Within hybrid DFT (HSE06), an O vacancy with 2 N in place of 2 O beside it near the interface of amorphous Al2O3 on amorphous InGaZnO4 (0.6 Å into the amorphous Al2O3 from interface 1) (remark: one site in one model; a lower structure may be missing; involves a charge at which two N have bonded as N2 or its anion; includes a wider rearrangement of the stack; an unsure charge correction; not checked against measurements) is found to have a passivation reaction energy (negative if exothermic) exchanging atoms with N2 molecules and O2 molecules, Fermi level at mid-gap of amorphous InGaZnO4 of 3.80 eV.